Simulation summary

formula, symmetry, system, functional, remark, result
Ni2CuBi4, P21/m, "Au substituting for Cu, 1 in 4", HSE06, -, DOS within ~0.4 eV of E_F 0.282 states/eV per atom
Rh2NiGa3, P4/mmm, -, PBEsol, without LO-TO splitting, top zone-centre optical mode 237 cm^-1